Simulation summary

| crystal | space group | method | VBM depth below vacuum [eV] |
|---|---|---|---|
| (010) Na2Li2AgCl5 surface | #71 | r2SCAN meta-GGA | 5.84 |